Simulation summary

Compound; Case; Functional; Remark; E_f (q = -1) [eV]
N on O's site in amorphous InGaZnO4; at an O site originally bonded to In at 2.06 Å, Zn at 2.16 Å, In at 2.21 Å, In at 2.24 Å, Fermi level at the conduction band minimum, against ½N2 and ½O2; HSE06 (relaxed in HSE06); "a learned potential made the glass; not checked against measurements, and a related check on crystals missed; one site in one model; includes a lasting rearrangement of the glass"; 3.70